formula; symmetry; case; method; work function [eV]
FeMn2(001) surface; C2/c, monoclinic; slab thickness = 7.8 Å; GGA-PBEsol; 5.08